Sr6Sb3O2 (space group I4/mmm), (101) surface, 14.6 Å film by HISS -> calculated band gap 0.00 eV
K2AlH5 (space group P4/mmm), neutral Cu interstitial, 32-atom cell by DFT-HSE06 -> calculated widest gap near the Fermi level 1.637 eV, calculated gap between filled and empty levels 0.356 eV, net spin moment of the cell 1 μB, largest spin moment on one atom 0.032 μB